Simulation summary

r2SCAN+rVV10 predicts that the reaction HfCp(NMe2)3 → C11H22HfN3* + H* (by C-H scission; HfCp(NMe2)3 = (cyclopentadienyl)tris(dimethylamido)hafnium) at a full inhibitor layer of thiophene (bound by thiophene → C4H4S*; 2.5 per nm²) on Ru (0001), bare (1.57 nm² surface unit cell) has a transition-state Bader charge of the reacting Ru atom of 0.08 e, a transition-state Bader charge of the reacting C atom of 0.40 e and a transition-state Bader charge of the reacting H atom of -0.12 e.